Cd3MgS4 (P3m1, no. 156), -1.5% uniaxial deformation along [0001] by r2SCAN -> strain energy 1.099 meV atom⁻¹, uniaxial tensile stress (negative in compression) -0.933 GPa
cubic KO3Ta, +2.4% [110]/[001] shear strain by r2SCAN -> strain energy 2.460 meV atom⁻¹, tangential stress 2.585 GPa
cubic perovskite FeO3Sr (Pm-3m, no. 221), +1.5% uniaxial deformation along [001] by MACE-MPA-0 (machine-learned potential) -> strain energy 1.502 meV atom⁻¹, uniaxial tensile stress (negative in compression) 2.625 GPa
GeSi3 (R3m, no. 160), (0001) in-plane biaxial strain of -1.6% by Tersoff (force field) -> strain energy 7.017 meV atom⁻¹, half-trace of the in-plane stress tensor (compression negative) -3.467 GPa
O2Ti (Pna21, no. 33), -2% uniaxial deformation along [010] by r2SCAN -> strain energy 1.087 meV atom⁻¹, uniaxial tensile stress (negative in compression) -0.701 GPa
InGa2AlAs4 (Amm2), -3% uniaxial strain along [100] by r2SCAN-L -> strain energy 7.017 meV atom⁻¹, uniaxial tensile stress (negative in compression) -3.272 GPa
InN (F-43m, no. 216), (001) in-plane biaxial strain of -1.6% by r2SCAN -> strain energy 3.734 meV atom⁻¹, half-trace of the in-plane stress tensor (compression negative) -2.325 GPa
Ga2O3 (Pbcn, no. 60), (100) in-plane biaxial strain of -1% by PBEsol -> strain energy 1.945 meV atom⁻¹, half-trace of the in-plane stress tensor (compression negative) -3.298 GPa
AgMgNaS4Sn (I-4, no. 82), +1.6% uniaxial deformation along [001] by PBEsol -> strain energy 0.394 meV atom⁻¹, uniaxial tensile stress (negative in compression) 0.333 GPa
COZr2 (R-3m, no. 166), -0.5% uniaxial deformation along [0001] by SevenNet-0 (machine-learned potential) -> strain energy 0.186 meV atom⁻¹, uniaxial tensile stress (negative in compression) -0.910 GPa
A-type O3Y2 (P-3m1, no. 164), +5.4% [0001]/[11-20] shear strain by r2SCAN -> strain energy 10.84 meV atom⁻¹, tangential stress 4.736 GPa
2H-SnS2 (P-3m1), +2.25% shear strain between [1-100] and [0001] by r2SCAN+D3(BJ) -> strain energy 0.325 meV atom⁻¹, tangential stress 0.191 GPa